DFT results

r2SCAN gives UCoP2 in P4/nmm a 6d orbital population per U atom (occupied states) of 2.8, a 5f orbital population per U atom (occupied states) of 3.0, an occupied U 5f band center relative to the Fermi level of -0.56 eV, a 3d orbital population per Co atom (occupied states) of 7.9, an occupied Co 3d band center relative to the Fermi level of -2.25 eV and a 3p orbital population per P atom (occupied states) of 3.4.
r2SCAN predicts that La2Cu4InSn3 in P-4m2 has a 5s orbital population per In atom (occupied states) of 1.2, an occupied In 5s band center relative to the Fermi level of -5.76 eV, a 5p orbital population per In atom (occupied states) of 2.3, an occupied In 5p band center relative to the Fermi level of -3.00 eV, a 5s orbital population per Sn atom (occupied states) of 1.4 and an occupied Sn 5s band center relative to the Fermi level of -7.68 eV.
r2SCAN predicts that Yb(OH)3 in R-3 has a 5d orbital population per Yb atom (occupied states) of 1.1, an occupied Yb 5d band center relative to the valence band maximum of -3.39 eV, a 4f orbital population per Yb atom (occupied states) of 13, an occupied Yb 4f band center relative to the valence band maximum of -1.32 eV, a 2p orbital population per O atom (occupied states) of 5.0 and an occupied O 2p band center relative to the valence band maximum of -2.96 eV.
r2SCAN+rVV10 gives C14H18O12S2Zn in P-1 a 3d orbital population per Zn atom (occupied states) of 10, an occupied Zn 3d band center relative to the valence band maximum of -4.42 eV, a 1s orbital population per H atom (occupied states) of 0.5, an occupied H 1s band center relative to the valence band maximum of -6.78 eV, a 2p orbital population per C atom (occupied states) of 2.6 and an occupied C 2p band center relative to the valence band maximum of -5.01 eV.
r2SCAN+rVV10 predicts that Tl2TcCl4F2 in C2/m has a 6s orbital population per Tl atom (occupied states) of 1.9, an occupied Tl 6s band center relative to the valence band maximum of -3.03 eV, a 6p orbital population per Tl atom (occupied states) of 0.5, an occupied Tl 6p band center relative to the valence band maximum of -3.10 eV, a 4d orbital population per Tc atom (occupied states) of 4.9 and an occupied Tc 4d band center relative to the valence band maximum of -3.02 eV.
r2SCAN+rVV10 predicts that LaAgP2Se6 in P-31c has a 4d orbital population per Ag atom (occupied states) of 9.9, an occupied Ag 4d band center relative to the valence band maximum of -3.05 eV, a 5d orbital population per La atom (occupied states) of 1.7, a 4f orbital population per La atom (occupied states) of 0.2, an occupied La 4f band center relative to the valence band maximum of -1.26 eV and a 3p orbital population per P atom (occupied states) of 3.0.
r2SCAN gives Rh2AgZn3 in Cmmm a 4d orbital population per Rh atom (occupied states) of 8.8, an occupied Rh 4d band center relative to the Fermi level of -2.24 eV, a 4d orbital population per Ag atom (occupied states) of 9.8, an occupied Ag 4d band center relative to the Fermi level of -5.60 eV, a 3d orbital population per Zn atom (occupied states) of 10 and an occupied Zn 3d band center relative to the Fermi level of -7.29 eV.
r2SCAN gives LaMgZnIn2 in I-4m2 a 5d orbital population per La atom (occupied states) of 2.2, an occupied La 5d band center relative to the Fermi level of -1.82 eV, a 4f orbital population per La atom (occupied states) of 0.1, an occupied La 4f band center relative to the Fermi level of -1.21 eV, a 3d orbital population per Zn atom (occupied states) of 10 and an occupied Zn 3d band center relative to the Fermi level of -7.38 eV.
r2SCAN predicts that BaAu5In2 in Pnma has a 5p orbital population per In atom (occupied states) of 2.5 and an occupied In 5p band center relative to the Fermi level of -3.57 eV.
r2SCAN gives mawsonite Cu6Fe2SnS8 a 5p orbital population per Sn atom (occupied states) of 2.0, a 3p orbital population per S atom (occupied states) of 4.8 and an occupied S 3p band center relative to the valence band maximum of -4.37 eV.
r2SCAN gives Cs2LiGaF6 in P-3m1 a 5p orbital population per Cs atom (occupied states) of 5.9, an occupied Cs 5p band center relative to the valence band maximum of -4.08 eV, a 4s orbital population per Ga atom (occupied states) of 0.4, an occupied Ga 4s band center relative to the valence band maximum of -4.33 eV, a 4p orbital population per Ga atom (occupied states) of 0.6 and an occupied Ga 4p band center relative to the valence band maximum of -2.52 eV.
r2SCAN gives Sc5AgGa2 in I4/mcm a 4p orbital population per Ga atom (occupied states) of 2.8 and an occupied Ga 4p band center relative to the Fermi level of -2.09 eV.
r2SCAN+rVV10 predicts that C4H8ClN in P2_1/c has a 2p orbital population per C atom (occupied states) of 2.9, an occupied C 2p band center relative to the valence band maximum of -3.89 eV, a 1s orbital population per H atom (occupied states) of 0.6, an occupied H 1s band center relative to the valence band maximum of -5.72 eV, a 2p orbital population per N atom (occupied states) of 3.9 and an occupied N 2p band center relative to the valence band maximum of -6.95 eV.
r2SCAN gives SrNi3Ge2 in P63/mmc a 3d orbital population per Ni atom (occupied states) of 8.9, an occupied Ni 3d band center relative to the Fermi level of -1.93 eV, a 4s orbital population per Ge atom (occupied states) of 1.6, an occupied Ge 4s band center relative to the Fermi level of -9.07 eV, a 4p orbital population per Ge atom (occupied states) of 3.4 and an occupied Ge 4p band center relative to the Fermi level of -3.33 eV.
r2SCAN predicts that ZrTaSb in I4/mmm has a 5p orbital population per Sb atom (occupied states) of 3.6 and an occupied Sb 5p band center relative to the Fermi level of -4.22 eV.
r2SCAN gives K2AlH4F in P4/mmm a 3p orbital population per K atom (occupied states) of 6.0, an occupied K 3p band center relative to the valence band maximum of -13.63 eV, a 3p orbital population per Al atom (occupied states) of 1.6, an occupied Al 3p band center relative to the valence band maximum of -3.10 eV, a 1s orbital population per H atom (occupied states) of 1.4 and an occupied H 1s band center relative to the valence band maximum of -2.16 eV.
r2SCAN+rVV10 gives CsRb3Ag2Sb2 in Pm a 5s orbital population per Sb atom (occupied states) of 1.7, an occupied Sb 5s band center relative to the valence band maximum of -8.03 eV, a 5p orbital population per Sb atom (occupied states) of 4.5 and an occupied Sb 5p band center relative to the valence band maximum of -0.81 eV.
r2SCAN gives GaSnF4 in C2/m a 4s orbital population per Ga atom (occupied states) of 0.8, an occupied Ga 4s band center relative to the valence band maximum of -4.45 eV, a 4p orbital population per Ga atom (occupied states) of 0.9, an occupied Ga 4p band center relative to the valence band maximum of -3.34 eV, a 5s orbital population per Sn atom (occupied states) of 1.7 and an occupied Sn 5s band center relative to the valence band maximum of -3.15 eV.
r2SCAN predicts that CoRh5Ga6 in Immm has a 3d orbital population per Co atom (occupied states) of 7.9, an occupied Co 3d band center relative to the Fermi level of -2.26 eV, a 4d orbital population per Rh atom (occupied states) of 8.4, an occupied Rh 4d band center relative to the Fermi level of -3.20 eV, a 4s orbital population per Ga atom (occupied states) of 1.0 and an occupied Ga 4s band center relative to the Fermi level of -8.20 eV.
r2SCAN gives Co6BP in C2 a 3d orbital population per Co atom (occupied states) of 7.8, an occupied Co 3d band center relative to the Fermi level of -2.68 eV, a 2p orbital population per B atom (occupied states) of 2.8, an occupied B 2p band center relative to the Fermi level of -4.70 eV, a 3p orbital population per P atom (occupied states) of 3.8 and an occupied P 3p band center relative to the Fermi level of -6.19 eV.
r2SCAN predicts that Ba6RhPdAg2 in P2_1/c has a 5p orbital population per Ba atom (occupied states) of 6.0, an occupied Ba 5p band center relative to the Fermi level of -14.18 eV, a 4d orbital population per Rh atom (occupied states) of 9.1, an occupied Rh 4d band center relative to the Fermi level of -1.80 eV, a 4d orbital population per Pd atom (occupied states) of 9.7 and an occupied Pd 4d band center relative to the Fermi level of -2.83 eV.
r2SCAN gives ZrRhGa2 in Cmcm a 4p orbital population per Ga atom (occupied states) of 2.3 and an occupied Ga 4p band center relative to the Fermi level of -3.20 eV.
r2SCAN predicts that Sc3Au2Zn4 in C2/m has a 3d orbital population per Sc atom (occupied states) of 2.1, an occupied Sc 3d band center relative to the Fermi level of -1.97 eV, a 5d orbital population per Au atom (occupied states) of 9.6, an occupied Au 5d band center relative to the Fermi level of -5.14 eV, a 3d orbital population per Zn atom (occupied states) of 10 and an occupied Zn 3d band center relative to the Fermi level of -7.41 eV.
r2SCAN gives Mg3RhPd2In3 in P-62m a 5p orbital population per In atom (occupied states) of 2.5 and an occupied In 5p band center relative to the Fermi level of -3.05 eV.
r2SCAN gives Pd12Al3Sb in P4/mmm a 4d orbital population per Pd atom (occupied states) of 9.3, an occupied Pd 4d band center relative to the Fermi level of -2.85 eV, a 3p orbital population per Al atom (occupied states) of 1.9, an occupied Al 3p band center relative to the Fermi level of -3.90 eV, a 5s orbital population per Sb atom (occupied states) of 1.6 and an occupied Sb 5s band center relative to the Fermi level of -9.76 eV.
r2SCAN+U predicts that YMnGeO5 in P-1 has a 4p orbital population per Ge atom (occupied states) of 1.0, an occupied Ge 4p band center relative to the valence band maximum of -5.07 eV, a 2p orbital population per O atom (occupied states) of 5.0 and an occupied O 2p band center relative to the valence band maximum of -3.34 eV.
r2SCAN+U gives BiCoPaO5 in C2/c a 6d orbital population per Pa atom (occupied states) of 1.6, an occupied Pa 6d band center relative to the valence band maximum of -3.77 eV, a 5f orbital population per Pa atom (occupied states) of 1.5, an occupied Pa 5f band center relative to the valence band maximum of -2.23 eV, a 2p orbital population per O atom (occupied states) of 4.8 and an occupied O 2p band center relative to the valence band maximum of -2.79 eV.
r2SCAN+rVV10 gives ordered Rb2AuAs0.5P0.5 in Amm2 a 4p orbital population per As atom (occupied states) of 4.5, an occupied As 4p band center relative to the valence band maximum of -1.65 eV, a 3p orbital population per P atom (occupied states) of 4.4 and an occupied P 3p band center relative to the valence band maximum of -1.84 eV.
r2SCAN+U gives CaMn3(P2O7)2 in P2_1/c a 3d orbital population per Mn atom (occupied states) of 5.2, an occupied Mn 3d band center relative to the valence band maximum of -2.03 eV, a 3p orbital population per P atom (occupied states) of 1.1, an occupied P 3p band center relative to the valence band maximum of -6.49 eV, a 2p orbital population per O atom (occupied states) of 5.1 and an occupied O 2p band center relative to the valence band maximum of -4.16 eV.
r2SCAN gives Ca3AgZn8 in R3m a 4d orbital population per Ag atom (occupied states) of 9.9, an occupied Ag 4d band center relative to the Fermi level of -4.85 eV, a 3d orbital population per Zn atom (occupied states) of 10 and an occupied Zn 3d band center relative to the Fermi level of -7.51 eV.
r2SCAN+rVV10 gives FrCl4 in P2_1/c a 3p orbital population per Cl atom (occupied states) of 5.2 and an occupied Cl 3p band center relative to the valence band maximum of -1.84 eV.
r2SCAN predicts that MnPd9Pt2 in P4/mmm has a 3d orbital population per Mn atom (occupied states) of 5.4, an occupied Mn 3d band center relative to the Fermi level of -2.77 eV, a 4d orbital population per Pd atom (occupied states) of 9.3, an occupied Pd 4d band center relative to the Fermi level of -2.67 eV, a 5d orbital population per Pt atom (occupied states) of 9.0 and an occupied Pt 5d band center relative to the Fermi level of -2.90 eV.